Computed values

Compound, Case, Functional, Remark, ²⁷Al Fermi contact coupling A_iso [MHz], ²⁷Al anisotropic hyperfine constant b (A∥ = a + 2b) [MHz]
AlN, "magnesium-gallium pair (Mg_Al–Ga_Al), charge 0, spin 1/2, about Cs symmetry, nucleus: Al with 4 N at 1.87 to 1.90 Å, 1.9 Å from the atom with the most spin, mean of 2 alike", PBEsol on HSE06 geometries, the isotropic part lacks core polarization, -15.8, 0.54